First-principles data

Within a calculation of effective masses (r²SCAN on HSE06+D3's structure, without spin-orbit coupling), orthorhombic As1 Ca1 Li1 [Pnma] is found to have an average hole effective mass of 0.37 mₑ, a conduction-band density of states effective mass of 0.80 mₑ, an effective electron mass m_n* in the direction of lowest mass of 0.24 mₑ, a m*_e along the heaviest axis of 1.52 mₑ, a splitting between the lowest and next conduction bands at the conduction band minimum of 0.53 eV and a hole DOS mass of 0.43 mₑ.
orthorhombic Ga2 O4 Sn1 [Ama2] was studied in PBEsol, averaged at 300 K, where its average hole effective mass equals 2.75 mₑ.
trigonal O3 Te1 Tl2 [P3] was studied in r²SCAN, averaged at 300 K, where its average hole effective mass equals 0.64 mₑ.
Within r²SCAN+rVV10, averaged at 300 K, cubic Cl6 Te1 Tl2 [Fm-3m] is found to have an average hole effective mass of 2.85 mₑ.
Within r²SCAN, averaged at 300 K, rhombohedral Ba3 S1 Se3 Sn1 [R3m] is found to have an average hole effective mass of 0.36 mₑ.
trigonal N2 Se1 Th2 [P-3m1] was studied in a calculation of effective masses (r²SCAN on HSE06's structure, without spin-orbit coupling), where its average hole effective mass equals 0.99 mₑ, its conduction-band density of states effective mass equals 0.59 mₑ, its effective electron mass m_n* in the direction of lowest mass equals 0.57 mₑ, its m*_e along the heaviest axis equals 0.73 mₑ, its splitting between the lowest and next conduction bands at the conduction band minimum equals 1.88 eV and its hole density-of-states effective mass (r2SCAN) equals 2.74 mₑ.
Within r²SCAN, averaged at 300 K, monoclinic Br3 Ca2 In1 S2 [C2/m] is found to have an average hole effective mass of 1.68 mₑ.
AgHg2AsBr2 [I-42d] was studied in r²SCAN+rVV10, averaged at 300 K, where its average hole effective mass equals 1.24 mₑ.
LuSeCl [Pmmn] was studied in r²SCAN+rVV10, averaged at 300 K, where its average hole effective mass equals 0.64 mₑ.
Within r²SCAN, averaged at 300 K, tetragonal Ge1 Se4 Zn2 [I-42m] is found to have an average hole effective mass of 0.89 mₑ.
rhombohedral Au3 K2 Rb1 Sb2 [R-3m] was studied in r²SCAN+rVV10, averaged at 300 K, where its average hole effective mass equals 0.44 mₑ.
hexagonal S1 Se1 W1 [P-6m2] was studied in r²SCAN, averaged at 300 K, where its average hole effective mass equals 0.75 mₑ.